{"formula": "tetragonal AlInCu₂Te₄", "sg": "I-4", "xc": "r2SCAN+rVV10", "κL along a at 300 K (BTE, r2SCAN) [W/(m·K)]": 8.46, "lattice thermal conductivity along the b axis at 300 K (BTE, r2SCAN) [W/(m·K)]": 8.46, "lattice thermal conductivity along the c axis at 300 K (BTE, r2SCAN) [W/(m·K)]": 7.88, "MFP below which phonons contribute 50% of κ_lat at 300 K (r²SCAN, BTE) [nm]": 183.6, "isotopically pure average lattice thermal conductivity at 300 K (r2SCAN, BTE) [W/(m·K)]": 8.39, "relative weight of four-phonon processes in the scattering of heat-conducting phonons at 300 K (r2SCAN Boltzmann transport) [%]": 16.6}
{"formula": "cubic SnOs", "sg": "P2₁3", "xc": "r2SCAN", "κL along a at 300 K (BTE, r2SCAN) [W/(m·K)]": 3.41, "lattice thermal conductivity along the b axis at 300 K (BTE, r2SCAN) [W/(m·K)]": 3.41, "lattice thermal conductivity along the c axis at 300 K (BTE, r2SCAN) [W/(m·K)]": 3.41, "MFP below which phonons contribute 50% of κ_lat at 300 K (r²SCAN, BTE) [nm]": 22.0, "isotopically pure average lattice thermal conductivity at 300 K (r2SCAN, BTE) [W/(m·K)]": 3.44, "relative weight of four-phonon processes in the scattering of heat-conducting phonons at 300 K (r2SCAN Boltzmann transport) [%]": 4.7}
{"formula": "In8Sb7As", "sg": "F-43m", "xc": "r2SCAN", "remark": "without scattering by electrons; metallic, and in good metals electrons carry most of the heat; the lattice part leaves out scattering by electrons, so may be too high", "κL along a at 300 K (BTE, r2SCAN) [W/(m·K)]": 12.25, "lattice thermal conductivity along the b axis at 300 K (BTE, r2SCAN) [W/(m·K)]": 12.25, "lattice thermal conductivity along the c axis at 300 K (BTE, r2SCAN) [W/(m·K)]": 12.25, "isotopically pure average lattice thermal conductivity at 300 K (r2SCAN, BTE) [W/(m·K)]": 12.33, "phonon thermal conductivity κph in the direction where it is highest, from the Boltzmann equation with r2SCAN at 300 K [W/(m·K)]": 12.25}
{"formula": "monoclinic HgCu₂SiSe₃S", "sg": "Cm", "xc": "r2SCAN+rVV10", "κL along a at 300 K (BTE, r2SCAN) [W/(m·K)]": 1.39, "lattice thermal conductivity along the b axis at 300 K (BTE, r2SCAN) [W/(m·K)]": 1.37, "lattice thermal conductivity along the c axis at 300 K (BTE, r2SCAN) [W/(m·K)]": 1.18, "MFP below which phonons contribute 50% of κ_lat at 300 K (r²SCAN, BTE) [nm]": 40.8, "isotopically pure average lattice thermal conductivity at 300 K (r2SCAN, BTE) [W/(m·K)]": 1.25, "relative weight of four-phonon processes in the scattering of heat-conducting phonons at 300 K (r2SCAN Boltzmann transport) [%]": 23.1}